We ran r²SCAN on the (H_i–O_N) defect complex in h-boron nitride (at the measured lattice, charge +1, Cs symmetry, atom: the defect's O, with 3 B as neighbours) and found that its on-site force constant along the stiffest axis (all other atoms fixed) is 39.2 eV/Å², its middle eigenvalue of the on-site force-constant matrix with all other atoms held fixed is 33.2 eV/Å² and its on-site IFC (softest axis, other atoms fixed) is 8.28 eV/Å².
We ran RPBE//rev-vdW-DF2 on the reaction C2H2* → 2 CH* on Si/Ti-terminated C54-TiSi2(131) (axes a < b < c) (remark: not checked against measurements) and found that its reaction energy at infinite separation of the adsorbed species is 0.13 eV.
We ran r2SCAN+rVV10 on the etch step (*O)2SiF2 + H2O(g) → (*O)SiF2(OH) + *OH (H2O breaking the Si-O back bond; once the site has reacted with 1 HF) on amorphous SiO2 with 1.4 free OH per nm² (at the Si that starts bonded to F at 1.58, F at 1.58, O at 1.59 and O at 1.61 Å, whose 1.61 Å bond breaks, 1.45 nm² cell) (remark: one patch of a glass that a learned potential made; one site of one small amorphous model; the surface is metastable, as it has a lower form) and found that its change in surface-normal dipole per cell with products adsorbed vs. the pre-reaction surface (outward positive) is -0.30 e Å.
When Ba_Zr in zirconium silicate (I4_1/amd) is calculated with HSE06 (remark: a further charge may be stable), the maximum stable charge state is 0.00 e and the lowest stable charge state is -2 e.
We ran r²SCAN on an O atom (bonded to 1 In, 1 Ga and 1 Zn; 3.97 Å from the defect) at interstitial H (charge -1; as a hydroxyl; nearest metals Ga at 2.5 Å, In at 2.6 Å, Zn at 2.6 Å, Zn at 3.0 Å and In at 3.1 Å) in amorphous In-Ga-Zn oxide (In:Ga:Zn = 3:2:1) (remark: such values missed their lab check; a learned potential made the glass; it may ionize in a larger cell; metals trap two of the electrons, and in HSE06 such forms are almost never as stable as charge +1; includes a lasting rearrangement of the glass) and found that its nuclear quadrupole coupling constant C_Q of ¹⁷O is 4.75 MHz and its EFG asymmetry parameter η is 0.43.
When F-43m AlSb containing 2.7×10²⁰ cm⁻³ of Si_Al defects (1.56% of Al sites) (periodic doping, neutral charge state, lattice vectors held at pristine r2SCAN+rVV10 values, SOC off) is calculated with r²SCAN (remark: not checked against measurements), the computed mean energy of the in-gap impurity band above the valence band maximum is 1.39 eV, the computed in-gap impurity band minimum (energy above the VBM) is 1.10 eV, the computed maximum energy of the in-gap impurity band (IB), referenced to E_v is 1.48 eV, the occupancy of the in-gap impurity band is 49 %, the Si character of the in-gap impurity band is 18 % and the projection of the in-gap impurity band onto the atoms adjacent to Si is 40 %.
When gaseous AlMe(NiPr2) (name: (diisopropylamido)(methyl)aluminium) is calculated with binary-encounter-Bethe (BEB) theory on Hartree-Fock orbitals with an ωB97M-V threshold (remark: this method missed its lab check), the peak total electron-impact ionisation cross-section is 24.3 Å².
When the band of the Ru-C stretch of CH bonded to two C and Ru (mixed with the skeletal bend at CH bonded to two C and Ru; one mode per cell) at the reacting site after the step Ru(chd)(CO)3 → Ru(chd)(CO)2* + CO (chd = 1,3-cyclohexadiene) on β-Si3N4(0001) with 6.0 NH2 and 6.0 NH per nm² (1.5 nm² cell) is calculated with rev-vdW-DF2 (remark: such values missed their lab check in r2SCAN+rVV10; the product may have lower forms), the harmonic vibrational wavenumber ν̃ is 434 1/cm.
We ran DD-RSH-CAM on Sn_As in ordered AlSb0.5As0.5 (P-4m2) (ordered phase of the alloy) (remark: this method missed its lab check on levels) and found that its zero-phonon energy for electron capture at a centre of charge 0 is 1.03 eV, its relaxation energy for electron capture in charge state 0 is 0.23 eV, its ⟨ħω⟩ (e⁻ capture, initial q = 0) is 33 meV, its lower limit on the Huang–Rhys factor for electron capture by a center of charge 0 is 7.0, its classical barrier for electron capture by multiphonon emission at a center of charge 0 is 0.69 eV and its peak emission energy E_em for electron capture at charge 0 (if radiative) is 0.80 eV.
We ran RPBE on a single P adatom on Pt(100) (remark: the same calculation in r2SCAN+rVV10 missed its lab check on barriers) and found that its surface migration energy by the hopping mechanism, easiest direction is 1.258 eV.
We ran r2SCAN+rVV10 on rescaled r2SCAN geometries on N trapped at a vacancy of C in TiC (Fm-3m) (remark: not checked against measurements; the lowest interstitial has a host atom off its site, which may take a high barrier to reach; in the undisturbed crystal it would dissolve less, bind to vacancies much more strongly and perhaps move faster) and found that its log₁₀(N_vac/N_host) for a trapped N fraction of 0.5 at T = 100 °C is -57.3, its log₁₀(N_vac/N_host) for a trapped N fraction of 0.5 at T = 400 °C is -31.3 and its log₁₀(N_vac/N_host) for a trapped N fraction of 0.5 at T = 800 °C is -19.2.
We ran r²SCAN on the Zr-doped (11-21)[1-100] symmetric tilt GB in hcp Ru (one solute per 0.84 nm² of boundary area) (remark: not checked against measurements; the host has moments that may be an artifact) and found that its ΔE_seg,FS from substitutional bulk Ru, solute in as-cleaved position, negative if bound is -1.47 eV.
We ran harmonic transition-state theory on r2SCAN+rVV10//rev-vdW-DF2 on the splitting of surface-bound ScI3 into surface-bound ScI2 and I on the Al/Sc-terminated (111) face of Al3Sc already carrying 16.4 adsorbed aluminum atoms per square nanometer (periodic surface cell of 1.16 square nanometres) (remark: the same calculation in rev-vdW-DF2 missed its lab check on clean surfaces' barriers; the barrier may be too high, as the path starts above the reactants' lowest state; the saddle has no imaginary mode on a rigid slab; the surface itself rearranges; the saddle is mainly another motion than the bond's breaking; may be too fast, as any rise to the separated fragments isn't counted) and found that its log10 of the reaction probability per gas-surface collision at 300 °C is 0.0.
We ran r²SCAN on an O atom (bonded to 2 In and 1 Zn; 3.68 Å from the defect) at interstitial H (charge +1; as a hydroxyl; nearest metals In at 2.6 Å, In at 2.7 Å, In at 2.7 Å, In at 3.0 Å and In at 3.1 Å) in amorphous 4:1:1 indium-gallium-zinc oxide (remark: not checked against measurements; a learned potential made the glass; without the cell's charged background, about 0.2 eV higher per unit of positive charge; with the core hole its sign may differ) and found that its initial-state O 1s core-level binding energy shift relative to the O average in the defect-free film is -0.53 eV and its O 1s BE shift (initial state only, same atom, defective minus pristine) is 0.07 eV.
We ran rev-vdW-DF2//r2SCAN+rVV10 on the etch step (*As)2(*AsH)GaCl → the surface without it + GaCl(g) (GaCl leaving; once the site has reacted with 1 HCl) on GaAs(110) (clean surface) (lateral cell size: 1.35 nm²) (remark: not checked against measurements) and found that its reaction energy for infinitely separated products is 2.17 eV and its desorption energy of the gas-phase product is 0.92 eV.
We ran r²SCAN on Mn diffusion by exchange with a vacancy in niobium trialuminide (I4/mmm) (occupying the Al lattice site, associated with a missing Al atom) (remark: not checked against measurements) and found that its impurity–vacancy binding energy (positive if attractive) is -0.08 eV.
We ran RPBE on H interstitial at the coincidence-site interface between θ-CuAl2(001) (Al-terminated) and WC-type TaN(0001) (Ta-terminated) (1.08 nm² of interface per solute atom, surface cell ratio 3:15, relative rotation 15°, residual TaN strain 0.1% / -3.7%) (remark: the same calculation in r2SCAN missed its lab check; an idealized interface, with no sites tried inside the TaN; the conductor would break within itself first; the fracture surfaces are metastable) and found that its Rice-Wang strengthening energy per solute atom (positive = strengthening, negative = embrittling), solute remaining on the TaN surface is -1.36 eV.
When the RuO2(110)-supported Ni_6 cluster (bare support) (most stable of the structures adsorbed flat) is calculated with PBEsol (remark: the slab's magnetism may be an artefact), the min. d(Ni–Ni), intracluster is 2.31 Å, the shortest distance to a surface O atom is 1.83 Å, the cluster charge by Bader (QTAIM) partitioning is 2.18 e, the net spin magnetisation of the cluster by Hirshfeld partitioning is 4.0 μ_B and the adhesion energy relative to the free cluster frozen in its supported geometry (positive = bound) is 11.99 eV.
We ran r²SCAN on Pd_Ga in beta-gallium oxide (C2/m) (Ga site with 6 O ligands, mean bond length 2.00 Å, net spin moment 0 μB when the charge is +1 and 1 μB when it is 0) (remark: the host also self-traps holes; such energies were too low in their lab check) and found that its vertical emission energy for recombination of a valence band hole with the defect in charge state 0 is 0.70 eV and its E_opt (vertical), hole photoionization to the valence band from charge +1 is 2.85 eV.
We ran r2SCAN on rescaled PBEsol geometries on an added oxygen atom in amorphous VN (begun with parallel moments, in one cell, at the most stable site, with nearby atoms V 1.94, V 1.99, V 2.07, V 2.29 Å away, without zero-point energy) (remark: not checked against measurements; this functional tends to overestimate metals' moments; the magnetic state may change with the impurity at a site; the glass itself settled at a site, which makes this unsure; a most stable site has a host atom moved to another place, and a lower one may have been missed; a learned potential made the glass) and found that its E_sol (most stable site, per atom, vs. triplet O2 gas) is -3.78 eV.
We ran RPBE//rev-vdW-DF2 on Ti(HN(CH3)2)(N(CH3)2)Cp(NH) adsorbed on N/Ti-terminated TiN(100) (remark: the same calculation in rev-vdW-DF2 missed its lab check; some starts fell apart, so it may be short-lived) and found that its formation energy referenced to solid Ti and gas-phase CH4, NH3 and H2 is 10.34 eV.
We ran LAK on r2SCAN geometries on an O atom (bonded to 4 Zn; 2.93 Å from the defect) at an O vacancy (charge 0; the missing O was bonded to 4 Zn; nearest metals Zn at 1.3 Å, Zn at 1.7 Å, Zn at 1.8 Å, Zn at 2.9 Å and Zn at 3.5 Å) in amorphous Ga-Zn oxide (Ga:Zn = 1:5) (remark: such values missed their lab check; a learned potential made the glass) and found that its nuclear quadrupole coupling constant C_Q of ¹⁷O is 1.02 MHz.
We ran transition-state theory on r2SCAN+rVV10 on the etch step (*Ge)2(*GeI)GeI + HI(g) → (*Ge)(*GeI)GeI2 + *GeH (HI breaking the Ge-Ge back bond) on Ge(100)-(2×1), with one I on each dimer atom (1.28 nm² cell) (remark: this method missed its lab check on barriers; a higher saddle may lie on the way; a lower path may exist) and found that its log10 of the elementary-step rate per free surface site in s⁻¹ from the gas at p = 1 Torr and T = 25 °C is -34.5, its log10 of the elementary-step rate per free surface site in s⁻¹ from the gas at p = 1 Torr and T = 250 °C is -18.4, its log10 of the elementary-step rate per free surface site in s⁻¹ from the gas at p = 1 Torr and T = 600 °C is -9.7, its log10 of the forward rate constant (s⁻¹) at 25 °C, starting from the adsorbed reactant is -28.9 and its log10 of the forward rate constant (s⁻¹) at 250 °C, starting from the adsorbed reactant is -11.5.
When the reaction CH2CH* → C2H2* + H* on Si/Ti-terminated Ti5Si3(0001) is calculated with r2SCAN+rVV10//rev-vdW-DF2 (remark: the same calculation in rev-vdW-DF2 missed its lab check; run without spin, with rev-vdW-DF2's change with spin added; the program warned about an electronic state; no saddle, as the path falls straight to the products; the top lies below the separated reactants or products), the energy barrier of the proposed pathway from the adsorbed reactant is -0.03 eV.